First-principles data

With DFT (r2SCAN), we obtain for an O atom (bonded to 2 In, 1 Ga and 1 Zn at 1.89 to 2.30 Å) in reduced-density amorphous InGaZnO4 (ρ = 4.75 g cm⁻³) (defect-free, melt-quenched sample 8) (remark: such values missed their lab check; a learned potential made the glass) a C_Q (e²qQ/h) of ¹⁷O of -1.84 MHz and an asymmetry parameter of the nuclear quadrupole interaction of 0.27.